First-principles data

crystal; symmetry; system; method; remark; result
BaMoF6; R-3, rhombohedral; -; r2SCAN+rVV10; -; "density of states within about 0.4 eV of the Fermi energy 0.463 states/eV per atom; spin polarisation near the Fermi level 100 %; maximum atom-resolved spin moment 1.291 μB"
ZrOsAs; P31m; Sb substituting for As (next to 6 Os and 3 Zr), 1 in 9; MS-B86bl; doubtful: the cells may differ in a second way, such as a distortion that only some of them made, so their differences needn't come from the stated change; density of states within about 0.4 eV of the Fermi energy 0.442 states/eV per atom
V3W5; Im-3m; -; DFT (r2SCAN); -; density of states within about 0.4 eV of the Fermi energy 0.625 states/eV per atom
alpha-Pt2Si; -; Zn_Pt defect, x_Zn = 12.5%; DFT (LDA); -; density of states within about 0.4 eV of the Fermi energy 0.349 states/eV per atom
Zr8N7; C2/m; -; OFR2; -; density of states within about 0.4 eV of the Fermi energy 0.330 states/eV per atom
LaZnSi; P63/mmc; neutral Zn interstitial, 24-atom cell; DFT (LDA); -; density of states within about 0.4 eV of the Fermi energy 0.445 states/eV per atom
PtAuAg2; Pmm2, orthorhombic; Zn_Ag defect (next to 6 Ag, 4 Au and 2 Pt), site fraction 1/16; hybrid DFT (HSE06); -; density of states within about 0.4 eV of the Fermi energy 0.268 states/eV per atom
Sn4Si3Ge5; Cm; Ga substituting for Sn (site 2 of 4), 25% Ga; BEEF-vdW; -; density of states within about 0.4 eV of the Fermi energy 0.202 states/eV per atom
Cu2C3S3; P-1; Ga substituting for C (site 1 of 3), 1 in 12; DFT (LDA); -; density of states within about 0.4 eV of the Fermi energy 0.245 states/eV per atom
Pd3Pt2NiGe3; Pm; Si substituting for Pt (4-fold site), 1 in 8; optB88-vdW; -; density of states within about 0.4 eV of the Fermi energy 0.287 states/eV per atom
RhNiAl2; P4/mmm, tetragonal; Al_Ni^{0} defect (next to 8 Al, 1 Ni and 5 Rh), 24 atoms/cell; r2SCAN+rVV10; doubtful: the average over energy may be far from the value at the Fermi level itself, and can even change the other way; density of states within about 0.4 eV of the Fermi energy 0.447 states/eV per atom
NbTi3O8; Cm, monoclinic; -; DFT (PBEsol); -; density of states within about 0.4 eV of the Fermi energy 0.538 states/eV per atom
La4GeAs2; I-42d; P substituting for As, 1 in 8; DFT (r2SCAN); -; density of states within about 0.4 eV of the Fermi energy 0.798 states/eV per atom
CaLa4Ag5; P4/mmm; neutral Ag-on-Ca antisite, 40-atom cell; DFT (r2SCAN); -; density of states within about 0.4 eV of the Fermi energy 0.878 states/eV per atom
Hf2TaSnS8; P3m1, trigonal; V_S^{0} defect (site 7 of 8), 48 atoms/cell; optB88-vdW; -; density of states within about 0.4 eV of the Fermi energy 0.300 states/eV per atom
ScNiAl; P31m, trigonal; V_Ni^{0} defect (6-fold site), 27 atoms/cell; DFT (PBEsol); -; density of states within about 0.4 eV of the Fermi energy 0.656 states/eV per atom
La2Ir2Al3; C2/m, monoclinic; -; DFT (LDA); -; density of states within about 0.4 eV of the Fermi energy 0.629 states/eV per atom
Ti2Sn; P6_3/mmc, hexagonal; Ag_Sn defect, site fraction 1/12; hybrid DFT (HSE06); -; density of states within about 0.4 eV of the Fermi energy 0.524 states/eV per atom
Ta5Nb3C8; P4/mmm, tetragonal; V_Ta^{0} defect (site 2 of 2), 32 atoms/cell; r2SCAN+SOC; -; density of states within about 0.4 eV of the Fermi energy 0.307 states/eV per atom
ZnCu3S4; P-43m; -; M11-L; -; density of states within about 0.4 eV of the Fermi energy 0.681 states/eV per atom
NbWCN; Cm, monoclinic; -; DFT (PBEsol); -; density of states within about 0.4 eV of the Fermi energy 0.188 states/eV per atom
Ag2AsS3; Cm, monoclinic; Cl_S defect (next to 2 Ag and 2 As), site fraction 1/15; r2SCAN+SOC; -; density of states within about 0.4 eV of the Fermi energy 0.007 states/eV per atom
Ti3Sn; Pm-3m, cubic; Sc_Ti defect, x_Sc = 16.7%; DFT (PBEsol); -; density of states within about 0.4 eV of the Fermi energy 1.448 states/eV per atom
Ba6Zn2HgIn3; Immm; -; hybrid DFT (HSE06); -; "density of states within about 0.4 eV of the Fermi energy 0.677 states/eV per atom; ΔE_mix vs. Fm-3m Ba2ZnIn and Fm-3m Ba2HgIn -0.004 meV atom⁻¹"